Simulation summary

Within r2SCAN, AlGaTi<sub>4</sub> [No. 123] is found to have an E<sub>f</sub> of -0.34 eV/atom. Within r2SCAN, BaPd<sub>2</sub>Sn<sub>3</sub> [No. 12] is found to have an E<sub>f</sub> of -0.61 eV/atom.